Relaxed structures from a DFT study of Mg on Al's site at the Al core of the 30° Shockley partial in AlSb (F-43m)

They can include metastable forms and reference structures, such as a clean host or a free molecule. Learned potentials proposed many of the starting structures, and made any amorphous part.

The defect in the dipole's cell (Al287MgSb288, charge -1), relaxed in r2SCAN:
576
Lattice="23.3494 -21.4254 1.0394 22.1577 21.4254 -0.9375 0 0 17.4789" pbc="T T T"
Sb 13.61 10.237 -0.395
Al 16.151 11.121 -0.264
Al 31.298 11.161 -0.324
Sb 18.729 6.679 -0.211
Sb 26.312 6.675 -0.165
Al 21.255 7.564 -0.17
Al 28.822 7.575 -0.216
Sb 21.231 10.24 -0.19
Sb 28.793 10.242 -0.23
Al 23.756 11.131 -0.179
Sb 16.181 13.805 -0.241
Al 18.72 14.694 -0.162
Al 26.285 14.706 -0.173
Sb 23.87 3.109 -0.079
Al 18.791 4.003 -0.137
Al 26.377 4.003 -0.094
Sb 23.763 13.806 -0.146
Sb 18.785 17.371 -0.079
Sb 26.321 17.379 -0.094
Al 16.52 0.436 0.037
Al 21.325 18.281 -0.043
Sb 14.048 -0.469 0.062
Al 24.012 0.438 0.052
Al 14.11 -3.143 0.274
Al 29.243 -3.135 0.282
Sb 31.902 -7.579 0.436
Al 11.685 -6.808 0.5
Al 34.434 -6.64 0.541
Sb 11.672 -4.182 0.504
Sb 34.447 -3.936 0.451
Sb 9.142 -7.613 0.651
Al 6.677 -3.121 0.793
Al 37.009 -3.067 0.887
Sb 6.763 -0.439 1.002
Al 4.298 0.466 1.044
Sb 44.864 -0.462 1.158
Al 42.377 0.454 1.205
Sb 37.155 -0.388 1.27
Sb 4.615 3.134 1.321
Al 7.192 3.987 1.413
Sb 7.242 6.675 1.504
Al 37.575 4.084 1.594
Sb 37.621 6.743 1.647
Al 9.794 7.531 1.697
Sb 12.431 3.054 1.818
Sb 35.06 3.281 1.817
Al 32.565 7.671 1.84
Al 12.342 11.156 1.766
Al 14.954 3.984 1.948
Sb 14.909 6.668 1.868
Sb 17.43 10.238 1.932
Sb 32.562 10.319 1.851
Al 30.146 4.02 2.036
Sb 22.528 6.675 2.024
Sb 30.086 6.694 1.964
Al 17.442 7.558 1.959
Al 25.046 7.564 2.02
Sb 25.015 10.236 2.003
Al 19.962 11.127 1.992
Al 27.532 11.13 1.964
Sb 19.981 13.804 2.023
Sb 27.527 13.796 1.997
Al 22.51 14.7 2.047
Sb 20.079 3.114 2.07
Sb 27.645 3.114 2.099
Al 22.595 4.001 2.094
Sb 22.564 17.375 2.131
Al 25.092 18.287 2.115
Sb 10.367 -0.652 2.165
Sb 32.714 -0.457 2.193
Al 12.753 0.406 2.224
Al 20.249 0.445 2.235
Sb 25.27 -0.462 2.258
Sb 17.752 -0.449 2.259
Al 27.761 0.442 2.253
Sb 20.395 -18.293 2.377
Al 22.92 -17.388 2.35
Sb 22.992 -14.713 2.437
Sb 22.921 -4.017 2.382
Al 17.871 -3.12 2.392
Al 25.437 -3.133 2.398
Al 17.974 -13.796 2.495
Al 25.523 -13.825 2.454
Sb 17.977 -11.129 2.527
Sb 25.545 -11.147 2.485
Al 28.078 -10.268 2.539
Al 20.494 -10.245 2.481
Sb 20.468 -7.574 2.464
Sb 28.066 -7.589 2.51
Al 15.422 -6.689 2.534
Al 22.985 -6.689 2.453
Sb 15.372 -4.021 2.466
Sb 30.551 -4.021 2.502
Al 30.597 -6.701 2.593
Al 33.073 -3.088 2.562
Al 35.036 0.733 2.602
Sb 33.165 -11.193 2.694
Al 12.939 -10.272 2.667
Sb 12.928 -7.622 2.691
Al 10.401 -3.227 2.667
Sb 35.713 -7.568 2.752
Al 7.881 -6.733 2.856
Sb 7.891 -4.079 2.934
Al 38.26 -6.707 2.967
Sb 38.319 -4.022 3.042
Al 40.884 -3.145 3.15
Sb 3.071 -0.456 3.222
Al 8.184 0.421 3.171
Al 0.59 0.459 3.272
Sb 41.129 -0.471 3.364
Al 38.638 0.416 3.416
Sb 8.492 3.078 3.598
Sb 38.802 3.107 3.724
Al 11.073 3.9 3.936
Sb 11.073 6.609 3.912
Al 36.367 7.628 3.85
Al 33.864 4.198 4.019
Sb 33.828 6.834 4.008
Al 13.606 7.541 4.028
Sb 13.612 10.24 3.974
Sb 28.795 10.251 4.142
Al 16.151 11.127 4.103
Al 31.302 11.172 4.056
Sb 16.177 13.813 4.122
Sb 16.262 3.106 4.171
Sb 31.426 3.118 4.206
Al 18.786 3.998 4.235
Sb 18.726 6.675 4.16
Sb 26.314 6.679 4.208
Al 21.252 7.563 4.2
Al 28.824 7.582 4.151
Sb 21.231 10.239 4.18
Al 23.756 11.132 4.191
Sb 23.767 13.807 4.224
Al 18.717 14.695 4.209
Al 26.289 14.707 4.197
Sb 23.873 3.112 4.293
Al 26.381 4.007 4.275
Sb 18.778 17.373 4.294
Sb 26.334 17.381 4.276
Al 21.318 18.281 4.329
Sb 21.526 -0.451 4.431
Al 16.452 0.437 4.42
Al 24.024 0.441 4.433
Al 31.522 0.426 4.405
Sb 24.167 -18.288 4.525
Al 26.711 -17.39 4.55
Sb 13.955 -0.47 4.471
Sb 29.027 -0.459 4.455
Al 19.149 -17.391 4.577
Sb 26.784 -14.711 4.64
Al 21.737 -13.818 4.629
Sb 24.258 -7.58 4.646
Al 19.205 -6.683 4.649
Sb 19.145 -4.014 4.579
Sb 26.727 -4.024 4.602
Al 14.099 -3.138 4.649
Al 21.652 -3.122 4.556
Sb 19.216 -14.713 4.661
Al 29.329 -13.837 4.717
Sb 21.752 -11.142 4.662
Sb 29.36 -11.149 4.735
Al 24.277 -10.255 4.666
Al 16.72 -10.24 4.721
Sb 16.694 -7.574 4.708
Al 26.786 -6.699 4.68
Al 29.249 -3.125 4.651
Sb 14.213 -11.146 4.823
Sb 31.914 -7.566 4.799
Sb 34.477 -3.914 4.798
Al 31.901 -10.266 4.854
Al 11.653 -6.714 4.875
Al 34.446 -6.625 4.9
Sb 11.615 -4.053 4.879
Sb 9.137 -7.598 5.028
Al 6.702 -3.14 5.16
Al 37.065 -3.112 5.231
Al 35.116 0.73 5.231
Sb 6.865 -0.461 5.328
Al 4.378 0.456 5.397
Sb 44.836 -0.461 5.539
Sb 37.436 -0.475 5.632
Al 42.35 0.455 5.583
Sb 4.628 3.13 5.686
Al 7.199 3.991 5.771
Al 37.613 4.101 5.926
Sb 7.246 6.679 5.866
Sb 37.636 6.755 6.009
Sb 35.127 3.245 6.14
Al 9.798 7.533 6.065
Al 12.342 11.16 6.133
Sb 12.409 3.05 6.189
Sb 14.903 6.661 6.24
Al 32.575 7.652 6.214
Sb 32.566 10.303 6.226
Al 14.943 3.974 6.322
Sb 30.089 6.694 6.329
Al 17.437 7.555 6.328
Sb 17.428 10.236 6.298
Al 27.529 11.129 6.335
Sb 20.08 3.116 6.44
Al 30.15 4.02 6.369
Sb 22.526 6.677 6.394
Al 25.044 7.566 6.389
Sb 25.012 10.237 6.374
Al 19.96 11.125 6.361
Sb 19.981 13.803 6.392
Sb 27.523 13.796 6.371
Al 22.511 14.7 6.416
Sb 32.989 -0.382 6.545
Sb 27.651 3.113 6.467
Al 22.595 4.004 6.463
Sb 22.566 17.376 6.498
Al 25.095 18.29 6.48
Sb 17.762 -0.453 6.601
Sb 25.295 -0.457 6.638
Al 12.645 0.403 6.636
Al 20.253 0.446 6.593
Al 27.796 0.442 6.628
Sb 20.393 -18.292 6.744
Al 22.92 -17.386 6.72
Sb 22.993 -14.709 6.806
Al 25.524 -13.817 6.824
Sb 20.472 -7.569 6.836
Al 22.991 -6.685 6.824
Sb 15.374 -4.028 6.828
Sb 22.929 -4.012 6.755
Al 17.871 -3.123 6.754
Al 25.447 -3.128 6.769
Al 17.988 -13.789 6.859
Sb 17.983 -11.123 6.897
Sb 25.551 -11.138 6.853
Al 28.086 -10.257 6.909
Al 20.5 -10.239 6.851
Sb 28.083 -7.574 6.878
Al 15.424 -6.695 6.896
Sb 30.59 -3.992 6.861
Al 33.118 -3.045 6.906
Al 12.94 -10.278 7.015
Sb 12.929 -7.628 7.021
Al 30.618 -6.679 6.958
Sb 33.166 -11.19 7.062
Sb 35.711 -7.564 7.119
Al 10.392 -3.231 7.13
Al 7.876 -6.732 7.235
Al 38.263 -6.721 7.344
Sb 7.881 -4.08 7.325
Sb 38.323 -4.037 7.424
Al 40.882 -3.146 7.529
Sb 10.421 -0.642 7.572
Sb 3.094 -0.452 7.561
Al 8.049 0.446 7.578
Al 0.61 0.46 7.622
Sb 41.121 -0.469 7.769
Al 38.656 0.493 7.804
Sb 8.467 3.091 7.971
Sb 38.813 3.157 8.091
Al 36.375 7.63 8.212
Al 11.063 3.893 8.313
Al 33.862 4.101 8.332
Sb 11.067 6.604 8.284
Sb 13.609 10.24 8.343
Sb 33.858 6.76 8.363
Al 13.601 7.54 8.397
Al 31.296 11.164 8.421
Sb 16.269 3.105 8.54
Sb 18.727 6.681 8.53
Al 28.821 7.573 8.518
Sb 28.792 10.241 8.51
Al 16.152 11.117 8.473
Sb 16.182 13.801 8.494
Sb 31.404 3.144 8.572
Al 18.788 4.005 8.603
Al 26.38 4.007 8.639
Sb 26.31 6.678 8.575
Al 21.252 7.566 8.57
Sb 21.229 10.242 8.551
Al 23.753 11.133 8.562
Sb 23.761 13.808 8.596
Al 18.72 14.692 8.579
Al 26.283 14.708 8.568
Sb 26.32 17.381 8.649
Al 31.645 0.486 8.703
Sb 23.872 3.11 8.66
Sb 18.786 17.372 8.666
Al 21.328 18.281 8.699
Sb 14.044 -0.469 8.802
Sb 21.512 -0.451 8.8
Sb 29.137 -0.449 8.802
Al 16.515 0.437 8.778
Al 24.015 0.439 8.797
Sb 24.171 -18.287 8.892
Al 26.715 -17.391 8.914
Sb 19.137 -4.011 8.949
Al 21.647 -3.121 8.924
Al 19.173 -17.377 8.951
Sb 19.223 -14.702 9.032
Sb 26.786 -14.712 9.005
Al 21.745 -13.811 9
Sb 21.76 -11.136 9.032
Al 24.285 -10.248 9.036
Sb 24.27 -7.572 9.014
Al 19.199 -6.682 9.018
Al 26.799 -6.689 9.048
Sb 26.75 -4.011 8.97
Al 14.108 -3.143 9.014
Al 29.281 -3.122 9.015
Al 29.332 -13.842 9.084
Sb 29.36 -11.153 9.104
Al 16.715 -10.242 9.09
Sb 16.687 -7.575 9.079
Sb 14.202 -11.137 9.191
Al 31.9 -10.267 9.222
Sb 31.91 -7.567 9.169
Al 11.683 -6.808 9.24
Sb 11.671 -4.182 9.244
Sb 34.459 -3.925 9.167
Al 34.444 -6.638 9.273
Sb 9.14 -7.611 9.395
Al 6.675 -3.118 9.536
Al 37.034 -3.152 9.602
Sb 6.761 -0.437 9.745
Al 4.295 0.467 9.79
Sb 37.354 -0.472 9.943
Sb 44.878 -0.463 9.903
Al 42.4 0.46 9.951
Sb 4.612 3.135 10.062
Al 7.19 3.988 10.152
Sb 7.241 6.676 10.242
Al 37.645 4.112 10.317
Sb 37.633 6.764 10.381
Al 9.793 7.531 10.435
Al 35.106 0.728 10.485
Al 12.34 11.156 10.504
Sb 12.429 3.054 10.557
Sb 35.111 3.329 10.561
Sb 14.907 6.67 10.607
Al 32.583 7.636 10.558
Sb 32.57 10.291 10.58
Al 14.952 3.985 10.687
Sb 30.092 6.693 10.697
Al 17.44 7.56 10.7
Sb 17.427 10.241 10.674
Sb 25.013 10.237 10.742
Al 19.959 11.128 10.733
Al 27.53 11.129 10.702
Sb 27.526 13.796 10.736
Sb 20.077 3.115 10.808
Sb 27.648 3.111 10.83
Al 22.593 4.003 10.83
Al 30.142 4.022 10.764
Sb 22.526 6.676 10.763
Al 25.043 7.566 10.758
Sb 19.977 13.806 10.767
Al 22.507 14.701 10.79
Sb 10.368 -0.653 10.918
Sb 22.561 17.376 10.876
Al 25.089 18.288 10.857
Sb 17.748 -0.451 10.997
Sb 25.315 -0.456 10.981
Sb 32.835 -0.45 11.013
Al 12.753 0.407 10.965
Al 20.243 0.445 10.971
Al 27.822 0.44 10.961
Sb 20.402 -18.287 11.12
Al 22.928 -17.384 11.092
Sb 22.932 -4.011 11.118
Al 17.869 -3.122 11.13
Al 25.451 -3.128 11.132
Sb 22.997 -14.708 11.176
Al 17.991 -13.788 11.233
Al 25.528 -13.82 11.193
Sb 25.551 -11.14 11.223
Al 20.5 -10.239 11.219
Sb 20.473 -7.569 11.201
Sb 28.08 -7.578 11.249
Al 22.992 -6.684 11.19
Sb 15.371 -4.025 11.204
Sb 30.584 -4.004 11.243
Sb 17.982 -11.123 11.265
Al 28.086 -10.26 11.278
Al 15.421 -6.693 11.271
Al 30.615 -6.692 11.334
Al 33.131 -3.124 11.322
Sb 33.163 -11.192 11.431
Al 12.941 -10.28 11.401
Sb 12.928 -7.629 11.428
Al 10.401 -3.23 11.408
Sb 35.708 -7.567 11.494
Al 7.88 -6.732 11.597
Al 38.262 -6.728 11.708
Sb 7.89 -4.078 11.675
Sb 38.32 -4.047 11.788
Al 40.877 -3.144 11.891
Al 8.182 0.422 11.913
Sb 3.066 -0.455 11.968
Al 0.584 0.459 12.025
Sb 41.114 -0.463 12.095
Al 38.646 0.489 12.173
Sb 8.491 3.079 12.337
Sb 38.803 3.158 12.489
Al 36.375 7.624 12.595
Al 11.073 3.9 12.676
Sb 11.072 6.61 12.651
Sb 33.84 6.801 12.732
Sb 13.61 10.241 12.714
Al 33.828 4.158 12.793
Al 13.605 7.542 12.768
Al 16.148 11.129 12.847
Al 31.307 11.159 12.784
Sb 16.262 3.106 12.91
Sb 18.725 6.676 12.9
Sb 26.316 6.678 12.941
Al 21.251 7.563 12.94
Al 28.826 7.581 12.887
Sb 21.23 10.239 12.92
Sb 28.797 10.248 12.877
Al 23.755 11.131 12.931
Sb 16.17 13.816 12.874
Al 26.289 14.706 12.936
Sb 23.872 3.111 13.025
Sb 31.39 3.132 12.957
Al 18.786 3.999 12.973
Al 26.379 4.006 13.008
Sb 23.766 13.807 12.964
Al 18.711 14.7 12.951
Sb 18.767 17.38 13.041
Sb 26.334 17.38 13.016
Al 24.031 0.44 13.148
Al 21.31 18.283 13.072
Sb 13.957 -0.471 13.21
Sb 21.531 -0.451 13.157
Sb 29.06 -0.463 13.177
Al 16.452 0.437 13.159
Al 31.547 0.467 13.201
Sb 24.164 -18.289 13.27
Al 19.165 -17.379 13.325
Al 26.709 -17.391 13.292
Sb 19.145 -4.014 13.316
Sb 26.733 -4.022 13.338
Al 21.653 -3.122 13.29
Sb 19.221 -14.703 13.405
Sb 26.782 -14.713 13.38
Al 21.743 -13.813 13.369
Sb 21.755 -11.138 13.401
Al 24.28 -10.253 13.404
Sb 16.694 -7.576 13.446
Sb 24.261 -7.577 13.383
Al 19.205 -6.684 13.386
Al 26.788 -6.699 13.418
Al 14.099 -3.14 13.387
Al 29.26 -3.135 13.394
Al 29.327 -13.84 13.456
Sb 29.357 -11.154 13.475
Al 16.72 -10.242 13.46
Sb 31.908 -7.576 13.545
Sb 14.211 -11.149 13.561
Al 31.898 -10.273 13.593
Al 11.655 -6.72 13.612
Sb 11.617 -4.059 13.617
Sb 34.475 -3.932 13.578
Al 34.441 -6.641 13.652
Sb 9.14 -7.608 13.761
Al 6.702 -3.14 13.9
Al 37.071 -3.136 13.98
Sb 6.863 -0.461 14.069
Al 4.376 0.456 14.139
Sb 37.418 -0.504 14.283
Sb 44.806 -0.458 14.285
Al 42.309 0.452 14.344
Sb 4.628 3.129 14.426
Al 7.199 3.99 14.511
Sb 7.245 6.677 14.606
Al 37.605 4.142 14.709
Sb 37.646 6.789 14.763
Al 9.796 7.53 14.805
Sb 12.411 3.051 14.928
Sb 35.104 3.378 14.938
Al 12.34 11.155 14.877
Sb 14.903 6.662 14.979
Al 32.581 7.639 14.95
Sb 17.427 10.236 15.04
Sb 32.568 10.294 14.955
Mg 35.126 0.685 15.078
Al 14.944 3.974 15.061
Al 30.126 4.03 15.14
Sb 22.529 6.674 15.131
Sb 30.086 6.7 15.068
Al 17.437 7.555 15.069
Al 25.046 7.563 15.126
Sb 25.015 10.235 15.111
Al 19.96 11.126 15.101
Al 27.532 11.127 15.073
Sb 19.98 13.804 15.13
Sb 27.525 13.793 15.108
Sb 20.082 3.115 15.177
Sb 27.635 3.11 15.202
Al 22.598 4.001 15.2
Al 22.51 14.701 15.155
Sb 22.565 17.376 15.236
Al 25.093 18.29 15.218
Sb 17.766 -0.453 15.337
Al 20.259 0.445 15.324
Al 27.772 0.438 15.342
Sb 25.277 -0.461 15.355
Sb 32.734 -0.503 15.407
Al 12.649 0.404 15.375
Sb 20.383 -18.296 15.496
Al 22.912 -17.392 15.465
Sb 22.985 -14.716 15.548
Sb 22.925 -4.014 15.49
Al 17.873 -3.124 15.492
Al 25.442 -3.131 15.503
Al 17.997 -13.773 15.606
Al 25.517 -13.827 15.565
Sb 25.539 -11.15 15.594
Sb 17.986 -11.11 15.638
Al 28.074 -10.277 15.649
Al 20.503 -10.234 15.591
Sb 20.472 -7.566 15.575
Sb 28.058 -7.6 15.619
Al 15.425 -6.696 15.636
Al 22.99 -6.685 15.562
Sb 15.375 -4.029 15.567
Sb 30.541 -4.049 15.614
Al 30.589 -6.722 15.705
Al 33.061 -3.13 15.689
Sb 33.164 -11.194 15.803
Al 12.94 -10.282 15.756
Sb 12.93 -7.631 15.759
Sb 35.707 -7.571 15.869
Al 10.394 -3.235 15.866
Al 7.879 -6.737 15.969
Al 38.252 -6.709 16.097
Sb 7.883 -4.084 16.062
Sb 38.299 -4.026 16.197
Al 40.86 -3.14 16.276
Sb 10.422 -0.645 16.296
Sb 3.087 -0.452 16.298
Al 8.052 0.446 16.316
Al 0.6 0.457 16.36
Sb 41.044 -0.461 16.526
Al 38.541 0.459 16.575
Sb 8.469 3.091 16.71
Sb 38.783 3.136 16.851
Sb 11.068 6.604 17.024
Al 36.361 7.635 16.969
Al 11.065 3.893 17.053
Al 33.831 4.154 17.132
Sb 33.831 6.803 17.134
Al 13.602 7.539 17.138
Sb 16.272 3.104 17.279
Sb 31.382 3.136 17.316
Sb 21.51 -0.452 17.535
Al 31.463 0.461 17.497
Sb 24.169 -18.291 17.633
Sb 28.994 -0.468 17.559
Al 19.142 -17.389 17.697
Al 26.714 -17.394 17.654
Sb 26.783 -14.716 17.745
Al 21.735 -13.82 17.742
Sb 19.137 -4.011 17.688
Sb 26.721 -4.029 17.711
Al 21.646 -3.123 17.663
Sb 19.213 -14.712 17.777
Al 29.33 -13.847 17.825
Sb 29.356 -11.16 17.845
Sb 21.751 -11.144 17.772
Al 24.276 -10.258 17.776
Al 16.713 -10.239 17.833
Sb 16.686 -7.573 17.82
Sb 24.255 -7.583 17.755
Al 19.199 -6.682 17.758
Al 26.781 -6.704 17.789
Sb 14.199 -11.132 17.936
Al 31.896 -10.275 17.965
